Simulation summary

uncovered (111) face of iridium, surface Ir atom (bonded to 9 Ir, and to Ru of the adsorbate; level with the adsorbate-free surface's top heavy atom) beside intact adsorbed RuO4, coverage 0.98 per nm² by PBEsol ΔSCF on r2SCAN+rVV10 geometries (remark: its lab check passed, but had no case like this; at best metastable, as a reacted form is lower) => Ir 4f7/2 binding energy (referenced to the Fermi level, calibrated to one measured line) 60.49 eV, Ir 4f7/2 relative binding energy (substrate line set to zero) -0.31 eV
the gas-phase dissociative ionization e⁻ + ScOF → ScO + F⁺ + 2 e⁻ by r2SCAN-D4//ωB97X-D3(BJ) (remark: not checked against measurements) => thermochemical reaction threshold ΔE(0 K) 23.63 eV
Al adatom on free-standing monolayer GaSe by rev-vdW-DF2 (remark: such values missed their lab check) => trap level E_t − E_v (+2/+1) -0.97 eV, trap depth E_c − E_t (+2/+1) 2.84 eV, (+2/+1) charge transition level relative to the vacuum level -6.99 eV, trap level E_t − E_v (+1/-1) 1.70 eV, trap depth E_c − E_t (+1/-1) 0.16 eV, (+1/-1) charge transition level relative to the vacuum level -4.32 eV
wurtzite GaN with Be on 6.25% of the cation sites and compensating vacancies on 2.08% of the N sites, stress-free, one quasi-random Ga45Be3N47 cell by DFT (LDA) (remark: not checked against measurements) => longitudinal wave velocity along the c axis at constant electric displacement 8.07 km/s
zinc-blende SiGe, B_i defect, an ordered alloy, in its lowest form at each charge by DFT-r2SCAN (remark: not checked against measurements) => relaxation volume for q = -1, E_F at the VBM 3.0 Å³, ΔV_rel (q = -1, E_F = E_C) 5.8 Å³, lower bound over defect orientations of the formation energy change per unit tensile biaxial strain in the (001) plane, charge -1, Fermi level at VBM -84 meV/%, (dE_f/dε_∥)_max over orientations, (001) biaxial strain, tension positive, q = -1, E_F = E_VBM 12 meV/%, strain derivative of the defect formation energy for uniaxial stress along [110] (tensile strain positive), charge state -1, E_F at the VBM, minimum over defect orientations -150 meV/%, maximum strain derivative of the defect formation energy over orientations, uniaxial tension along [110], charge state -1, Fermi level at the VBM 68 meV/%
1T-HfTe2, r2SCAN structure by LAK + Boltzmann transport with a constant relaxation time (remark: the same calculation in r2SCAN missed its lab check on Hall coefficients for a constant mean free path; without dispersion, so weakly bound layers or chains may lie too far apart; its Fermi surface is small, so slight doping could change this greatly; it has a gap, or nearly one, in some functional, so may be no metal; the lattice has imaginary phonons at 295 K in one or more functionals; the mean Hall coefficient's sign depends on the scattering that is assumed; so anisotropic that a polycrystal's value can lie far from the mean) => low-field Hall coefficient R_0 for H ∥ a at T = 295 K -168 ×10⁻¹⁰ m³/C, low-field ordinary Hall coefficient R_H at 295 K for B ∥ c 1050 ×10⁻¹⁰ m³/C, ordinary R_H at 295 K (low-field limit, directional average, negative if electron-like) 239 ×10⁻¹⁰ m³/C
RhSi (space group Pnma), Rh vacancy by RPBE (remark: the same calculation in r2SCAN missed its lab check on diffusion in compounds) => E_f,eff (300 °C, stoichiometric composition) 1.96 eV
interstitial H in amorphous In-Ga-Zn oxide (In:Ga:Zn = 5:1:3), 168-atom sample no. 2 by DD-PBE0 (remark: a learned potential made the glass; the activation energy is too high, to judge by measurements) => percolation barrier for migration, referenced to the deepest site, charge +1 1.71 eV
CH3Cl adsorbed on Rh(111) by detailed balance with unit sticking on rev-vdW-DF2 (remark: this method missed its lab check on binding energies) => lg(k_des/s⁻¹) at T = 200 °C 9.3, lg(k_des/s⁻¹) at T = 300 °C 10.2, lg(k_des/s⁻¹) at T = 400 °C 10.8
Si(111) with top-site H termination (one H per top Si atom) and 5.2 I per nm² substituted for H, reaction H(surface) + 1/2 I2(g) → I(surface) + 1/2 H2(g), 1.15 nm² cell by RPBE//r2SCAN+rVV10 (remark: r2SCAN+rVV10 missed its lab check on metals) => ΔE_r averaged over coverage from 0 to this value -0.46 eV
4H-SiC, Rh_i defect, net spin 2 μB at charge +1 and 1 μB at charge 0, in a metastable form at charge 0 by DD-r2SCAN (remark: the spin is unsure; one vibration describes it poorly; such values missed their lab check) => S (q = +1, from the q = 0 geometry) 30, effective phonon energy at charge +1, +1/0 configuration coordinate 26 meV, S (q = 0, from the q = +1 geometry) 55, effective phonon energy at charge 0, +1/0 configuration coordinate 22 meV, spectral width of the emission at T = 0 K (h⁺ capture, initial q = 0) 0.26 eV
β-Si3N4(0001) with 6.0 NH2 and 6.0 NH per nm², band of the symmetric N-H stretch of weakly hydrogen-bonded NH2 bonded to Si (2 modes per cell) at the reacting site after the step Mo(CO)6 → Mo(CO)5* + CO, 1.5 nm² cell by rev-vdW-DF2 (remark: the product may have lower forms) => average length of the stretching bonds 1.019 Å
reactant complex of the gas-phase oxidative addition Ru(cymene) + H2O → RuH(cymene)(OH), triplet; cymene: p-cymene by ωB97X-D3(BJ) => sum of Hirshfeld atomic charges Σq over the fragment from reactant 1 -0.16 e, spin density summed over the first reactant's atoms 1.95
amorphous HfO2 with 6.7 OH per nm², reaction O-[C3H9Si]* + Hf(NEtMe)4 → O-Hf(NEtMe)3* + [C3H9Si]NEtMe (Hf(NEtMe)4 = tetrakis(ethylmethylamido)hafnium) at a full inhibitor layer of (dimethylamino)trimethylsilane (bound by SiMe3(NMe2) + H* → SiC3H9* + C2H7N; 2.5 per nm²), 1.19 nm² cell, gas at 10 Pa by transition-state theory on HSE06-D3(BJ)//r2SCAN+rVV10 (remark: not checked against measurements; one patch of a glass that a learned potential made; with estimated vibrations) => log10 of the net turnover frequency in s⁻¹ at 150 °C, neglecting competing reactions -31.4, log10 of the net turnover frequency in s⁻¹ at 250 °C, neglecting competing reactions -26.2, log10 of the net turnover frequency in s⁻¹ at 350 °C, neglecting competing reactions -22.6
reaction SiCl* → Cl* + Si* on Si-terminated TiSi(210) (axes b < c < a) by rev-vdW-DF2 (remark: not checked against measurements) => surface reaction energy ΔE, each adsorbate in its own cell -0.25 eV
10-cation-layer rutile (P42/mnm) TiO2(001) slab in vacuum, 2×2 cell, with 8 H2O taken up on each face per 84 Å² cell by one-shot HSE06 on r2SCAN+rVV10 orbitals and geometries (remark: this method missed its lab check; sensitive to the arrangement of H; the k-mesh can miss a band edge) => IP (bulk VBM, average of both sides) 6.77 eV